{"formula": "pristine (110) facet of Nb", "case": "ordered monolayer of the thiol C18H38S (R-SH → RS* + ½ H2, R = octadecyl)", "xc": "BEEF-vdW on rev-vdW-DF2 geometries", "remark": "this kind of calculation missed its lab check", "grafting density σ with minimum energy per molecule (σ = 3.72, 4.34 or 5.21) [molecules/nm²]": 4.34}
{"formula": "Al3Zr (zirconium trialuminide)", "sg": "#139", "case": "tetragonal D0₂₃ phase, Pearson symbol tI16", "xc": "PBEsol on rescaled r²SCAN geometries", "Fermi-level density of states D(E_F) of the bulk crystal [states/(eV atom)]": 0.256}
{"formula": "Si28B6P4O75 model of BPSG with three B and two P for every 14 Si", "case": "reaction P=O + HCl → P(Cl)-OH of one molecule with one P=O bond, averaged over 3 representative bonds", "xc": "r²SCAN+rVV10", "remark": "this method missed its lab check on reaction energies; the glass is a bond-switching model; many such bonds gave no path; at some sites it includes a lasting rearrangement of the glass", "energy of reaction from the separated gas molecule and glass, negative when energetically favored [eV]": 0.73}
{"formula": "a-InGaZnO4 model prepared by cooling at 270 K/ps", "case": "O atom (neighbours Ga at 1.82 Å (which has 4 O), Ga at 1.88 Å (4 O), In at 2.28 Å (6 O); 2.59 Å from the defect) at an O vacancy (charge 0; the missing O was bonded to 2 In and 1 Ga; nearest metals In at 1.7 Å, In at 2.1 Å, Ga at 2.4 Å, Ga at 3.1 Å and Ga at 3.4 Å), 1 eV smearing, energy calibration from the experimental ZnO peak position", "xc": "LAK with a full core hole on r²SCAN geometries", "remark": "such values missed their lab check; a learned potential made the glass; the structure isn't a minimum in HSE06", "oxygen K-edge photoabsorption onset (defined by σ reaching 0.25 Mb) [eV]": 532.22, "O K-edge XAS centroid (528–548 eV) [eV]": 538.27, "location of the 1st of 3 maxima in the O K-edge absorption cross-section [eV]": 534.5, "E_peak (O K-edge XAS, 2nd of 3 peaks) [eV]": 539.4, "E_peak (O K-edge absorption, peak 3 of 3) [eV]": 546.3}
{"formula": "Si(100)-(2×1) surface with every surface dimer terminated by one Cl per atom", "case": "etch step Cl(g) → Cl (on its neighbour Si), with none of the surface's bonds parted (the first reaction of Cl• near the Si-Si back bond of (*O)(*Si)(*SiCl)SiCl; O inserted in one of its back bonds), 1.18 nm² surface cell", "xc": "HSE06-D3(BJ)//r²SCAN+rVV10", "remark": "not checked against measurements; a structure isn't fully relaxed; its electronic state is in doubt; without the halogen atom's spin-orbit coupling", "reaction energy relative to the separated reactants [eV]": -1.37}
{"formula": "In2O3(111) (bixbyite, Ia-3, clean surface)", "case": "etch step Cl2(g) → Cl (on 1 In and 1 O) + Cl (on 2 In), with the surface's In-O parted (Cl2 breaking its Cl-Cl bond), 1.78 nm² surface cell", "xc": "HSE06-D3(BJ)//r²SCAN+rVV10", "computed E_g of the thin slab before reaction, surface states included [eV]": 2.35, "highest occupied level of the slab relative to the vacuum level before reaction [eV]": -7.22, "pre-reaction lowest unoccupied energy level of the slab with respect to vacuum [eV]": -4.87, "computed E_g of the thin slab at the TS, surface states included [eV]": 2.35, "computed post-reaction thin-slab bandgap (products adsorbed, surface states included) [eV]": 2.36}
{"formula": "MoSi2 (moly disilicide)", "sg": "#139", "case": "Sb replacing Mo, rich limits from the elemental reference phases or the onset of spontaneous vacancy formation, neglecting secondary compound phases", "xc": "RPBE on r²SCAN geometries", "remark": "not checked against measurements; may not be converged with the cell's size", "Sb impurity formation energy in the Mo-rich limit, referenced to bulk Sb [eV]": 6.84, "Sb impurity formation energy in the Si-rich limit, referenced to bulk Sb [eV]": 5.46}
{"formula": "TiN (titanium(III) nitride)", "sg": "#225", "case": "(100) cleavage through a layer of substitutional V on Ti sites, V at 2.79 atoms per nm² = 1 per 4 primitive cells of the plane, no net charge, cut between atomic planes spaced 2.12 Å, Ti+N on both sides, relaxed cleaved surface carrying V", "xc": "r2SCAN meta-GGA", "QTAIM atomic charge q(V) [e]": 1.56, "closest V-N contact [Å]": 1.997, "V height above the topmost host atom [Å]": -0.17, "V site moment, m(V) [μ_B]": 1.52}
{"formula": "amorphous indium gallium zinc oxide with an atomic ratio of In:Ga:Zn = 1:1:4", "case": "O atom (bonded to 1 Ga and 2 Zn at 1.85 to 1.92 Å), defect-free, melt-quenched sample 5", "xc": "r2SCAN meta-GGA", "remark": "such values missed their lab check; a learned potential made the glass", "¹⁷O C_Q [MHz]": 5.94, "quadrupolar asymmetry parameter η_Q": 0.39}
{"formula": "a 3-atom Zn cluster on monolayer MoS2", "case": "lowest form found, unreacted with the surface", "xc": "r²SCAN+rVV10", "remark": "this method missed its lab check", "binding energy per atom relative to isolated adatoms (positive = bound) [eV]": 0.28, "E_detach (one atom to an isolated adatom) [eV]": 0.60, "formation energy per atom relative to the bulk metal [eV]": 1.21, "E_b = (E_slab + n E_atom − E_cluster/slab)/n [eV]": 0.48}
{"formula": "N on O's site near the interface of amorphous HfO2 on amorphous InGaZn4O7", "case": "0.5 Å into the amorphous InGaZn4O7 from interface 1", "xc": "TASK", "remark": "one site in one model; a metastable level in HSE06; the glass itself may hold the carrier; the defect moves or rebonds away from this site; the same calculation in HSE06 missed its lab check", "Fermi level above the amorphous InGaZn4O7 VBM at which charge states +4 and +3 have equal formation energy [eV]": 0.46}
{"formula": "uncoated GaN(10-10) substrate", "case": "ordered monolayer of the sulfonic acid C6H6O3S (R-SO3H → RSO3* + H*, R = phenyl, H* on a surface anion), 1-molecule cell, 3.04 molecules/nm²", "xc": "BEEF-vdW on rev-vdW-DF2 geometries", "remark": "not checked against measurements", "energy change per molecule on reaction of the gas with the uncoated surface (negative if energy is released) [eV]": -3.67}
{"formula": "indium gallium oxide (amorphous, 2 In per 1 Ga)", "case": "O atom (neighbours Ga at 1.93 Å (which has 4 O), In at 2.11 Å (5 O), In at 2.28 Å (6 O), In at 2.44 Å (6 O)), undefected host, quenched structure no. 6, broadening width 1 eV, energies corrected to reproduce the experimental peak in ZnO", "xc": "r²SCAN with half a core hole", "remark": "not checked against measurements; a learned potential made the glass", "O K-edge σ_abs at peak 1 of 2 [Mb]": 1.40, "O K-edge XANES peak height (absolute cross section, 2nd of 2 peaks) [Mb]": 0.74}
{"formula": "galena (PbS)", "sg": "Fm-3m", "case": "N on S's site", "xc": "r²SCAN+rVV10", "Bader charge of the N atom in charge state -1 [e]": -1.39}
{"formula": "free-standing HfO2 slab (parent phase: monoclinic P21/c, orientation: (001), cation layers: 6)", "case": "2×1 cell, bare, 1 Zr_Hf per 53 Å² cell, dopants in the second cation layer", "xc": "r²SCAN+rVV10", "remark": "not checked against measurements", "avg. effective CN of Zr": 6.2, "mean Zr–ligand bond length [Å]": 2.123, "average Bader charge on the zirconium atoms [e]": 2.67, "mean Δ(bond vector) far from dopants [Å]": 0.00}
{"formula": "amorphous In-Ga-Zn oxide (In:Ga:Zn = 1:1:2)", "case": "metal with a share of the trapped electrons at interstitial H (charge -1; with two electrons trapped on metals)", "xc": "LAK on r²SCAN geometries", "remark": "such values missed their lab check, which had only other elements; a learned potential made the glass; most sites may ionize in a larger cell; some sites aren't minima in HSE06; most sites include a lasting rearrangement of the glass; most sites are probably less stable than at charge +1", "average magnitude of C_Q = e²qQ/h for ¹¹⁵In over the 5 sites with In–O coordination number 5 [MHz]": 185}
{"formula": "pristine Mo(110) slab", "case": "band of the symmetric Mo-C stretch of CH3 bonded to three Mo (one mode per cell) at the reacting site after the step AlMe3 → AlMe2* + Me*, cell area 1.1 nm²", "xc": "r²SCAN+rVV10", "remark": "not checked against measurements; the product may have lower forms", "integrated IR absorption intensity per cell, polarised along the surface normal [km/mol]": 0.2}
{"formula": "the aqueous cleavage of the Si-Ge bond of SiH(OH)2-GeH3 (a cluster model of SiGe) by acid hydrolysis with H3O⁺", "case": "3 further explicit waters, etchant at 1 mol/L, direct path with no adduct", "xc": "ωB97M-V/SMD//B3LYP-D4", "remark": "this method missed its lab check; probably too high, as the hydronium must stay beside the bond", "electronic energy ΔE of the prereaction complex referenced to the free reactants [kJ mol⁻¹]": -39.5, "electronic energy of the first transition state relative to the separated reactants (Si-O forms, Si-Ge breaks and H transfer) [kJ/mol]": 58.0, "ΔE_elec(separated reactants → IM, bond cleaved, new group on the centre) [kJ mol⁻¹]": 35.7, "electronic energy of the second saddle point (2 H transferred) relative to the separated-reactant asymptote [kJ mol⁻¹]": 43.9, "product complex (PC) electronic energy relative to infinitely separated reactants [kJ mol⁻¹]": -120.8}
{"formula": "Nb4N3", "sg": "#139", "case": "Cd replacing N, energetically preferred site among the inequivalent ones", "xc": "r2SCAN meta-GGA", "QTAIM atomic charge q(Cd) [e]": -0.84, "Cd site moment, m(Cd) [μ_B]": 0, "defect relaxation volume [Å^3]": 18.0, "closest Cd-Nb contact [Å]": 2.50, "closest Cd-N contact [Å]": 3.11}
{"formula": "pristine rhodium (111) substrate", "case": "C atom (bonded to H and 2 C, and to Rh of the surface; one of 3 alike) of intact adsorbed pyridine, surface coverage 1.01 nm⁻²", "xc": "r²SCAN ΔSCF on r²SCAN+rVV10 geometries", "remark": "not checked against measurements", "core-level C 1s binding-energy shift (relative to C bonded to H and 2 C in gaseous pyridine, a mean over 3 such atoms, after adding the adsorbate-free surface's work function) [eV]": -1.51, "initial-state part of the C 1s shift (relative to C bonded to H and 2 C in gaseous pyridine, a mean over 3 such atoms, after adding the adsorbate-free surface's work function) [eV]": 1.46, "final-state (screening) part of the C 1s shift (relative to C bonded to H and 2 C in gaseous pyridine, a mean over 3 such atoms, after adding the adsorbate-free surface's work function) [eV]": -2.97}
{"formula": "Zn_Si near the a-SiO2/a-InGaZnO4 interface", "case": "0.8 Å deep in the a-SiO2 layer measured from interface 2, bonded to 4 O", "xc": "HISS", "remark": "one site in one model; shallow levels aren't counted; includes a wider rearrangement of the stack", "stable defect charge at E_F − E_V = 0, with E_V that of a-InGaZnO4 [e]": 0.00, "q(E_F = E_CBM), a-InGaZnO4 [e]": -2}
{"formula": "Ba-doped m-Hf0.5Zr0.5O2 (P21/c), 3.12 cat% Ba, with 1.56% compensating O vacancies", "case": "epitaxially strained to the (111) plane of the polar phase at 0% biaxial strain, in its own lowest-energy orientation, single Zr16Hf15BaO63 SQS", "xc": "DFT (PBEsol)", "remark": "not checked against measurements; the monoclinic phase is strongly distorted", "energy relative to the polar orthorhombic Pca2_1 film [meV per formula unit]": 56.6}
{"formula": "single interstitial Mo atom in a-ZrSiO4", "case": "charge state 0, averaged over cells", "xc": "r2SCAN meta-GGA", "remark": "a learned potential made the glass", "Bader charge of Mo at the start of migration [e]": 0.85, "net spin moment at the start of migration [μ_B]": 2, "d_min(Mo–X), X = any atom, migration initial state [Å]": 2.05, "strain energy of the glass in the initial state of migration [eV]": 2.52}
{"formula": "pristine Ir(111) slab", "case": "band of the symmetric C-H stretch of CH3 bonded to N (5 modes per cell) at the reacting site after the step Hf(NMe2)4 → Hf(NMe2)3* + NMe2*, cell area 1.0 nm²", "xc": "r²SCAN+rVV10", "remark": "such values missed their lab check in r2SCAN+rVV10; the product may have lower forms", "ω_harm (intensity-weighted mean) [cm^-1]": 2919, "anharmonic wavenumber estimated from a Morse potential [cm^-1]": 2783, "vibrational wavenumber in the harmonic approximation with hydrogen exchanged for deuterium [cm^-1]": 2097}
{"formula": "R3m InGaZnO4 with 11.1% of the In atoms replaced by V (1.4×10²¹ cm⁻³)", "case": "crystalline, Ga and Zn in distinct layers, ordered neutral dopants, lattice constants fixed at pristine r2SCAN values, dopant site symmetry m, SOC neglected", "xc": "TASK on r²SCAN geometries", "remark": "not checked against measurements; another form is close in energy, and other methods may prefer it; the relaxation didn't fully converge", "computed centroid of the second-lowest majority-spin V-d-derived gap state relative to E_VBM [eV]": 2.62, "computed bottom of the second-lowest majority-spin V d level in the gap (above the valence band edge) [eV]": 2.61, "computed top of the second-lowest majority-spin V d level in the gap (above the valence band edge) [eV]": 2.63, "occupation of the second-lowest majority-spin V d level in the band gap [%]": 0.0, "share on V of the second-lowest majority-spin V d level in the gap [%]": 90}
{"formula": "a single Nb adatom at a B step (with a triangular microfacet) of Ru(0001)", "xc": "r²SCAN+rVV10", "remark": "this method missed its lab check on barriers; the slab's magnetism may be an artefact", "upper-terrace diffusion barrier (hopping) [eV]": 0.512, "ledge diffusion barrier, hopping at the foot of the step [eV]": 0.557, "step-descent barrier by hopping, from the upper step edge [eV]": 0.996, "step-edge (Ehrlich–Schwoebel) barrier for interlayer hopping, descent saddle minus terrace saddle [eV]": 0.746, "step-descent barrier by exchange, from the upper step edge [eV]": 0.502, "excess energy of the exchange-descent transition state over the terrace-diffusion transition state [eV]": 0.253}
{"formula": "SiH2SiH2 on the Ni-terminated (100) surface of δ-Ni2Si (axes b < a < c) bearing 13.4 Si atoms per nm²", "case": "surface cell area 1.05 nm²", "xc": "optB88-vdW//rev-vdW-DF2", "remark": "the same calculation in rev-vdW-DF2 missed its lab check on clean surfaces; the surface itself rearranges", "formation energy ΔE_f with respect to gaseous SiH4 and H2 [eV]": -0.93, "change in adsorption energy relative to the clean surface (positive = weaker binding) [eV]": 1.31}
{"formula": "indium zinc oxide (amorphous, 2 In per 1 Zn)", "case": "In atom (bonded to 6 O at 2.13 to 2.27 Å), defect-free, melt-quenched sample 4", "xc": "r2SCAN meta-GGA", "remark": "such values missed their lab check, which had only other elements; a learned potential made the glass", "C_Q (e²qQ/h) of ¹¹⁵In [MHz]": 192, "quadrupolar asymmetry parameter η_Q": 0.36}
{"formula": "Mo3Si (trimolybdenum silicide)", "sg": "#223", "case": "Sn replacing Si", "xc": "RPBE on r²SCAN geometries", "remark": "not checked against measurements", "defect formation energy of dissolved Sn, chemical potentials fixed by bulk Sn and bulk Si [eV]": 1.79}
{"formula": "α-cristobalite SiO2(101) with a single-silanol density of 4.9 nm⁻²", "case": "reaction O-Zr(MeCp)2(OMe)* + NH3 → O-Zr(MeCp)2(NH2)* + MeOH (co-reactant's ligand exchange; following O-H* + Zr(MeCp)2Me(OMe) → O-Zr(MeCp)2(OMe)* + CH4; the grafted Zr is bonded to one O of the surface), 1.63 nm² supercell", "xc": "r²SCAN+rVV10", "remark": "this method missed its lab check on barriers", "E_a (from the adsorbed state) [eV]": 0.57, "energy of the transition state with respect to the infinitely separated reactants [eV]": 0.05, "reverse reaction barrier, measured from an intermediate [eV]": 0.40, "overall energy barrier including desorption (largest rise from any state to a subsequent one) [eV]": 1.31}
{"formula": "ZnEt2 adsorbed on graphite(0001)", "case": "adsorbed without dissociation, 0.77/nm²", "xc": "r²SCAN+rVV10", "shortest nonbonded Zn···C distance between adsorbate Zn and surface C [Å]": 3.45}
{"formula": "Al7BN8", "sg": "#8", "case": "Mn replacing Al, ordered compound, not a random alloy, Wyckoff site 4b, 4 × N at d_avg = 1.90 Å", "xc": "HSE06 hybrid DFT", "closest manganese–nitrogen distance, charge state -1 [Å]": 2.02, "Δr(Mn) from the lattice site, q = -1 [Å]": 0.06, "closest manganese–nitrogen distance, charge state -2 [Å]": 2.06, "Δr(Mn) from the lattice site, q = -2 [Å]": 0.25}